Computed values

| Formula | Symmetry | Case | Theory | Remark | Seebeck coefficient at 900 K (doping 1e+18 per cm³) [μV/K] | Seebeck coefficient at 900 K (doping 1e+19 per cm³) [μV/K] | Seebeck coefficient at 900 K (doping 1e+20 per cm³) [μV/K] | Seebeck coefficient at 900 K (doping 1e+21 per cm³) [μV/K] |
|---|---|---|---|---|---|---|---|---|
| Na3LiP2O7 | C2221 | holes | r²SCAN+SOC | The holes are so heavy that they may hop rather than move in bands, which the calculation assumes | 859 | 660 | 462 | 264 |